Simulation summary

We ran r²SCAN on the Mg<sub>2</sub>GeO<sub>4</sub> (0 0 1) surface in #70 (film thickness 13.5 Å) and found that its electron affinity is 3.4 eV.